Calculated properties

r²SCAN-D4//ωB97X-D3(BJ) run on H-loss channel forming OCH2CF3⁻ in DEA to gaseous CF3CH2OH, parent molecule: 2,2,2-trifluoroethanol (remark: not checked against measurements) finished: thermodynamic energy threshold E_thr at 0 K = 1.91 eV